crystal & system & method & remark & result \\
\hline
As replacing Si at the (114)[1-10] STGB in C11b MoSi$_{2}$ & one solute per 0.81 nm² of boundary area & DFT (PBEsol) & not checked against measurements & impurity segregation energy at the most favourable site with respect to a substitutional lattice site in bulk MoSi$_{2}$ (negative = exothermic) -0.47 eV \\
S substituting for Si at the coincidence interface of tetragonal MoSi2(110) with TiN(001) & one solute atom per 1.06 nm², matched at 6:12 surface cells, rotated by 1.7°, TiN strained by 2.7% and -3.8% & DFT (r2SCAN) & not checked against measurements; an idealized interface, with no sites tried inside the TiN & impurity segregation energy at the most favourable site with respect to a substitutional lattice site in bulk MoSi$_{2}$ (negative = exothermic) -1.58 eV \\
substitutional Mn on an Mo site at the coincidence interface between tetragonal MoSi$_{2}$(110) and O-terminated α-quartz SiO$_{2}$(0001) & 1 solute per 1.59 nm², 9:7 surface unit cell match, twist angle 19°, SiO$_{2}$ strain 4.4% and 4% & RPBE & not checked against measurements; an idealized interface, with no sites tried inside the SiO2; the partner has distorted & impurity segregation energy at the most favourable site with respect to a substitutional lattice site in bulk MoSi$_{2}$ (negative = exothermic) -1.43 eV \\
S occupying Mo sites at the coincidence-lattice interface of tetragonal MoSi$_{2}$(110) against N-terminated TaN(0001) (WC structure) & solute on the most open Mo site, one per 0.71 nm², 4:9 cell match, 0.1° rotation, TaN strain 2.8% and 2.5% & DFT (r2SCAN) & not checked against measurements; an idealized interface, with no sites tried inside the TaN; the solute relaxes over 1 Å off that site & ΔE$_{seg}$ from a substitutional site in bulk MoSi$_{2}$ (negative = attractive) -3.95 eV \\
Cl substituting for Mo at the coincidence interface of tetragonal MoSi2(110) with two sheets of graphene & substituting on the most open Mo site, one solute atom per 0.71 nm², matched at 4:13 surface cells, rotated by 13.9°, graphene strained by 2.1% and 1.8% & r2SCAN+rVV10 & not checked against measurements; an idealized interface, with no sites tried inside the graphene; the solute relaxes over 1 Å off that site & ΔE$_{seg}$ from a substitutional site in bulk MoSi$_{2}$ (negative = attractive) -5.43 eV \\